Calculated properties

* Ga5 In2 P7 (R3m): DFT-r2SCAN lattice constant a 3.943 Å, lattice constant c 67.94 Å, density 4.329 g/cm³, mean distance to the nearest neighbour 2.381 Å
* Al3 As4 Ga5 Sb4 (Amm2), -3% uniaxial strain parallel to [100]: DFT-r2SCAN lattice constant a 4.056 Å, lattice constant b 16.73 Å, lattice constant c 11.98 Å, density 4.967 g/cm³, mean distance to the nearest neighbour 2.510 Å, shortest distance from Sb to its first shell of neighbours 2.596 Å
* Ru1 V3 (Immm): DFT-r2SCAN lattice constant a 2.964 Å, lattice constant b 4.185 Å, lattice constant c 8.486 Å, density 8.008 g/cm³, mean distance to the nearest neighbour 2.564 Å
* Br3 Cl1 Pt1 (Cc): r²SCAN+D3(BJ) lattice constant a 7.270 Å, lattice constant b 14.30 Å, lattice constant c 6.333 Å, density 5.786 g/cm³, mean distance to the nearest neighbour 2.404 Å, β of the conventional cell 124.9 °